{"compound": "4H-SiC", "space_group": "P63mc, No. 186", "system": "B_C–V_C, at the lowest point of the migration energy curve", "method": "DFT-PBEsol", "remark": "a rival form or path lies close; not checked against measurements", "lowest principal value of the elastic dipole (positive if it expands the crystal) (charge -1, Fermi level at the valence band top) [eV]": -10.1, "middle principal value of the elastic dipole (positive if it expands the crystal) (charge -1, Fermi level at the valence band top) [eV]": -0.3, "highest principal value of the elastic dipole (positive if it expands the crystal) (charge -1, Fermi level at the valence band top) [eV]": 18.9}
{"compound": "sapphire (Al2O3)", "system": "Ag_i center, at the lowest point of the migration energy curve", "method": "DFT-r2SCAN", "remark": "a rival form or path lies close; not checked against measurements", "lowest principal value of the elastic dipole (positive if it expands the crystal) (charge +1, Fermi level at the valence band top) [eV]": 26.9, "middle principal value of the elastic dipole (positive if it expands the crystal) (charge +1, Fermi level at the valence band top) [eV]": 30.8, "highest principal value of the elastic dipole (positive if it expands the crystal) (charge +1, Fermi level at the valence band top) [eV]": 49.6}
{"compound": "cassiterite (SnO2)", "system": "Mg_Sn center, minimum-energy configuration at every charge state", "method": "DD-r2SCAN", "remark": "not checked against measurements", "lowest principal value of the elastic dipole (positive if it expands the crystal) (charge -2, Fermi level at the valence band top) [eV]": 0.6, "middle principal value of the elastic dipole (positive if it expands the crystal) (charge -2, Fermi level at the valence band top) [eV]": 0.7, "highest principal value of the elastic dipole (positive if it expands the crystal) (charge -2, Fermi level at the valence band top) [eV]": 5.1}
{"compound": "α-GaN", "system": "Co_Ga center, minimum-energy configuration at every charge state", "method": "DFT-HSE06", "remark": "not checked against measurements", "lowest principal value of the elastic dipole (positive if it expands the crystal) (charge +1, Fermi level at the valence band top) [eV]": -1.8, "middle principal value of the elastic dipole (positive if it expands the crystal) (charge +1, Fermi level at the valence band top) [eV]": 0.7, "highest principal value of the elastic dipole (positive if it expands the crystal) (charge +1, Fermi level at the valence band top) [eV]": 0.7}
{"compound": "zinc-blende InP", "space_group": "F-43m", "system": "Li on In's site, in its lowest form at each charge", "method": "DD-r2SCAN", "lowest principal value of the elastic dipole (positive if it expands the crystal) (charge -1, Fermi level at the valence band top) [eV]": -5.8, "middle principal value of the elastic dipole (positive if it expands the crystal) (charge -1, Fermi level at the valence band top) [eV]": -1.0, "highest principal value of the elastic dipole (positive if it expands the crystal) (charge -1, Fermi level at the valence band top) [eV]": -1.0}
{"compound": "HfO2", "space_group": "Pca21", "system": "Si on Hf's site next to a vacancy of O, in its lowest form at each charge", "method": "DFT-r2SCAN", "remark": "not checked against measurements", "lowest principal value of the elastic dipole (positive if it expands the crystal) (charge 0) [eV]": -5.5, "middle principal value of the elastic dipole (positive if it expands the crystal) (charge 0) [eV]": 2.9, "highest principal value of the elastic dipole (positive if it expands the crystal) (charge 0) [eV]": 4.6}
{"compound": "zinc-blende GaAs", "system": "Ti_Ga–V_Ga, at the lowest point of the migration energy curve", "method": "DFT-HSE06", "remark": "a rival form or path lies close; the same calculation in r2SCAN missed its lab check", "lowest principal value of the elastic dipole (positive if it expands the crystal) (charge -2, Fermi level at the valence band top) [eV]": -5.9, "middle principal value of the elastic dipole (positive if it expands the crystal) (charge -2, Fermi level at the valence band top) [eV]": -4.2, "highest principal value of the elastic dipole (positive if it expands the crystal) (charge -2, Fermi level at the valence band top) [eV]": -3.4}
{"compound": "wurtzite AlN", "space_group": "P63mc", "system": "Li on Al's site next to O on N's site, in its lowest form at each charge", "method": "DD-r2SCAN", "remark": "the spin is unsure; not checked against measurements", "lowest principal value of the elastic dipole (positive if it expands the crystal) (charge +1, Fermi level at the valence band top) [eV]": -0.8, "middle principal value of the elastic dipole (positive if it expands the crystal) (charge +1, Fermi level at the valence band top) [eV]": 3.0, "highest principal value of the elastic dipole (positive if it expands the crystal) (charge +1, Fermi level at the valence band top) [eV]": 8.6}
{"compound": "α-quartz SiO2", "system": "F_i center, minimum-energy configuration at every charge state", "method": "DFT-HSE06", "remark": "the supercell may bias an open shell's anisotropy; not checked against measurements", "lowest principal value of the elastic dipole (positive if it expands the crystal) (charge 0) [eV]": 2.1, "middle principal value of the elastic dipole (positive if it expands the crystal) (charge 0) [eV]": 4.9, "highest principal value of the elastic dipole (positive if it expands the crystal) (charge 0) [eV]": 8.9}
{"compound": "C", "space_group": "Fd-3m", "system": "Al on C's site next to O on C's site, in its lowest form at each charge", "method": "DFT-r2SCAN", "lowest principal value of the elastic dipole (positive if it expands the crystal) (charge 0) [eV]": 19.9, "middle principal value of the elastic dipole (positive if it expands the crystal) (charge 0) [eV]": 29.4, "highest principal value of the elastic dipole (positive if it expands the crystal) (charge 0) [eV]": 51.1}
{"compound": "argutite (GeO2)", "system": "Cl_i center, at the lowest point of the migration energy curve", "method": "DFT-r2SCAN", "remark": "a rival form or path lies close; not checked against measurements", "lowest principal value of the elastic dipole (positive if it expands the crystal) (charge +1, Fermi level at the valence band top) [eV]": 3.5, "middle principal value of the elastic dipole (positive if it expands the crystal) (charge +1, Fermi level at the valence band top) [eV]": 30.1, "highest principal value of the elastic dipole (positive if it expands the crystal) (charge +1, Fermi level at the valence band top) [eV]": 66.4}
{"compound": "Si-I", "system": "V_Si–O_i, minimum-energy configuration at every charge state", "method": "DD-r2SCAN", "lowest principal value of the elastic dipole (positive if it expands the crystal) (charge -1, Fermi level at the valence band top) [eV]": -16.7, "middle principal value of the elastic dipole (positive if it expands the crystal) (charge -1, Fermi level at the valence band top) [eV]": -5.5, "highest principal value of the elastic dipole (positive if it expands the crystal) (charge -1, Fermi level at the valence band top) [eV]": 1.4}
{"compound": "β-Si3N4", "system": "Sc_Si center, minimum-energy configuration at every charge state", "method": "DFT-HSE06", "remark": "not checked against measurements", "lowest principal value of the elastic dipole (positive if it expands the crystal) (charge -1, Fermi level at the valence band top) [eV]": 13.3, "middle principal value of the elastic dipole (positive if it expands the crystal) (charge -1, Fermi level at the valence band top) [eV]": 20.8, "highest principal value of the elastic dipole (positive if it expands the crystal) (charge -1, Fermi level at the valence band top) [eV]": 24.2}
{"compound": "θ-TaN", "space_group": "P-6m2, No. 187", "system": "Hf_Ta center", "method": "DFT-r2SCAN", "remark": "a doubtful electronic state; not checked against measurements", "lowest principal value of the elastic dipole (positive if it expands the crystal) [eV]": 4.6, "middle principal value of the elastic dipole (positive if it expands the crystal) [eV]": 5.6, "highest principal value of the elastic dipole (positive if it expands the crystal) [eV]": 5.6}
{"compound": "hexagonal La2O3", "space_group": "P-3m1, No. 164", "system": "O_i–O_i, minimum-energy configuration at every charge state", "method": "DFT-HSE06", "remark": "the pair may not be bound; not checked against measurements", "lowest principal value of the elastic dipole (positive if it expands the crystal) (charge 0) [eV]": 13.2, "middle principal value of the elastic dipole (positive if it expands the crystal) (charge 0) [eV]": 14.1, "highest principal value of the elastic dipole (positive if it expands the crystal) (charge 0) [eV]": 22.6}
{"compound": "HfSiO4", "space_group": "I41/amd", "system": "F on O's site next to a vacancy of O, in its lowest form at each charge", "method": "DFT-r2SCAN", "remark": "not checked against measurements", "lowest principal value of the elastic dipole (positive if it expands the crystal) (charge +1, Fermi level at the valence band top) [eV]": -8.8, "middle principal value of the elastic dipole (positive if it expands the crystal) (charge +1, Fermi level at the valence band top) [eV]": -3.6, "highest principal value of the elastic dipole (positive if it expands the crystal) (charge +1, Fermi level at the valence band top) [eV]": -0.3}
{"compound": "θ-CuAl2", "space_group": "I4/mcm", "system": "Re on Cu's site", "method": "RPBE", "remark": "not checked against measurements", "lowest principal value of the elastic dipole (positive if it expands the crystal) [eV]": 2.5, "middle principal value of the elastic dipole (positive if it expands the crystal) [eV]": 4.1, "highest principal value of the elastic dipole (positive if it expands the crystal) [eV]": 4.1}
{"compound": "bixbyite In2O3", "system": "Ge_i center, at the lowest point of the migration energy curve", "method": "DFT-PBEsol", "remark": "depends on the cell's size; a rival form or path lies close; not checked against measurements", "lowest principal value of the elastic dipole (positive if it expands the crystal) (charge +4, Fermi level at the valence band top) [eV]": 26.0, "middle principal value of the elastic dipole (positive if it expands the crystal) (charge +4, Fermi level at the valence band top) [eV]": 29.1, "highest principal value of the elastic dipole (positive if it expands the crystal) (charge +4, Fermi level at the valence band top) [eV]": 33.3}
{"compound": "beta-Ga2O3", "space_group": "C2/m, No. 12", "system": "Li_Ga–V_O, minimum-energy configuration at every charge state", "method": "DFT-HSE06", "remark": "not checked against measurements", "lowest principal value of the elastic dipole (positive if it expands the crystal) (charge 0) [eV]": -1.1, "middle principal value of the elastic dipole (positive if it expands the crystal) (charge 0) [eV]": 3.3, "highest principal value of the elastic dipole (positive if it expands the crystal) (charge 0) [eV]": 4.5}
{"compound": "BN", "space_group": "F-43m, No. 216", "system": "Co_B center, minimum-energy configuration at every charge state", "method": "DD-r2SCAN", "remark": "the spin is unsure; not checked against measurements", "lowest principal value of the elastic dipole (positive if it expands the crystal) (charge 0) [eV]": 15.1, "middle principal value of the elastic dipole (positive if it expands the crystal) (charge 0) [eV]": 25.1, "highest principal value of the elastic dipole (positive if it expands the crystal) (charge 0) [eV]": 25.1}
{"compound": "zinc-blende SiGe", "space_group": "F-43m, No. 216", "system": "Mn_i center, alloy with ordered site occupancies, energetically preferred defect structure taken separately for each charge", "method": "DD-r2SCAN", "remark": "the spin is unsure; not checked against measurements", "lowest principal value of the elastic dipole (positive if it expands the crystal) (charge 0) [eV]": 2.1, "middle principal value of the elastic dipole (positive if it expands the crystal) (charge 0) [eV]": 2.1, "highest principal value of the elastic dipole (positive if it expands the crystal) (charge 0) [eV]": 4.5}
{"compound": "anatase TiO2", "space_group": "I41/amd, No. 141", "system": "Al_Ti–V_O, minimum-energy configuration at every charge state", "method": "DFT-r2SCAN", "remark": "the supercell may bias an open shell's anisotropy; not checked against measurements", "lowest principal value of the elastic dipole (positive if it expands the crystal) (charge +2, Fermi level at the valence band top) [eV]": -0.5, "middle principal value of the elastic dipole (positive if it expands the crystal) (charge +2, Fermi level at the valence band top) [eV]": 7.1, "highest principal value of the elastic dipole (positive if it expands the crystal) (charge +2, Fermi level at the valence band top) [eV]": 9.3}
{"compound": "hexagonal close-packed Ru", "system": "Rh_Ru center", "method": "DFT-PBEsol", "remark": "this method missed its lab check", "lowest principal value of the elastic dipole (positive if it expands the crystal) [eV]": 0.2, "middle principal value of the elastic dipole (positive if it expands the crystal) [eV]": 0.2, "highest principal value of the elastic dipole (positive if it expands the crystal) [eV]": 0.5}
{"compound": "α-MoSi2", "space_group": "I4/mmm, No. 139", "system": "Ga_Mo center", "method": "DFT-PBEsol", "remark": "not checked against measurements", "lowest principal value of the elastic dipole (positive if it expands the crystal) [eV]": -0.7, "middle principal value of the elastic dipole (positive if it expands the crystal) [eV]": 10.1, "highest principal value of the elastic dipole (positive if it expands the crystal) [eV]": 10.1}